- C2/c PrNbO4(010) on Fd-3m Si(110), fit 2: r2SCAN+rVV10 work of separation 0.973 J m-2, shortest nearest-neighbor distance across the interface 1.73 angstrom, interface dipole -1.34 eV
- I41/amd ThSiO4(100) on Pmn21 Cu3AsS4(010): r2SCAN+rVV10 with HSE06 band edges valence band offset (film relative to the substrate) -3.18 eV, conduction band offset (film relative to the substrate) 2.66 eV
- cubic germanium telluride (110) with a tetragonal copper gallium sulfide (110) overlayer: r2SCAN+rVV10 work of separation 0.400 J m-2, shortest nearest-neighbor distance across the interface 2.50 angstrom, interface dipole 0.521 eV
- rhombohedral alumina(0001) with an α-Mg3Sb2(10-11) overlayer: r2SCAN+rVV10 work of separation 1.59 J m-2, shortest nearest-neighbor distance across the interface 2.02 angstrom, interface dipole -0.565 eV
- orthorhombic molybdenum trioxide (100) deposited on trigonal Hf2N2S(0001): r2SCAN+rVV10 with HSE06 band edges valence band offset (film relative to the substrate) -2.13 eV, conduction band offset (film relative to the substrate) -0.679 eV
- tetragonal AlInAs2(100) [zincblende (110)] with a fcc gold(110) overlayer: r2SCAN+rVV10 shortest nearest-neighbor distance across the interface 2.46 angstrom, interface dipole 0.413 eV
- cubic bismuth orthosilicate (110) covered by hexagonal tantalum diboride (10-11): r2SCAN+rVV10 with HSE06 band edges (remark: this method failed a lab check: a barrier's change between two metals on one substrate) Schottky barrier height for electrons 1.93 eV, Schottky barrier height for holes 2.91 eV
- Pm-3m Ni3Si(110) on P-3m1 HfTe2(0001): r2SCAN+rVV10 work of separation 1.74 J m-2, shortest nearest-neighbor distance across the interface 2.42 angstrom, contact potential -0.425 eV
- tungsten disulfide/WSi2N4 van der Waals heterostructure: r2SCAN+rVV10 with HSE06 band edges conduction band offset (top layer relative to the bottom layer) -0.849 eV
- tetragonal tellurium dioxide (100) deposited on cubic barium oxide (100): r2SCAN+rVV10 with HSE06 band edges valence band offset (film relative to the substrate) -1.27 eV, conduction band offset (film relative to the substrate) -0.367 eV
- Cmce LaOS(201) on Fd-3m Ge(100): r2SCAN+rVV10 shortest nearest-neighbor distance across the interface 1.80 angstrom, interface dipole -0.357 eV
- Si1−xGex (x = 0.125)/silicon heterostructure on Si0.75Ge0.25(001): HSE06+SOC conduction band offset (second layer relative to the first layer) -0.0990 eV, valence band offset (first layer relative to the second layer) 0.0632 eV, computed energy gap of the first layer 0.997 eV, computed energy gap of the second layer 0.961 eV
- P21/m V2O5(001) on Fm-3m HfO2(111): r2SCAN+rVV10 with HSE06 band edges valence band offset (film relative to the substrate) -1.80 eV, conduction band offset (film relative to the substrate) -4.40 eV
- tetragonal BaHfN2(001) with a fcc copper(100) overlayer, fit 2: r2SCAN+rVV10 (remark: this method failed a lab check: work of separation) work of separation 0.797 J m-2
- In0.0625Al0.9375N/Al0.5Ga0.5N on GaN(0001): HSE06+SOC conduction band offset (second layer relative to the first layer) -0.390 eV, computed energy gap of the first layer 4.72 eV, computed energy gap of the second layer 4.12 eV
- cubic barium stannate (110) with a rhombohedral RbLuO2(0001) overlayer: r2SCAN+rVV10 work of separation 0.562 J m-2, shortest nearest-neighbor distance across the interface 2.80 angstrom, interface dipole -3.04 eV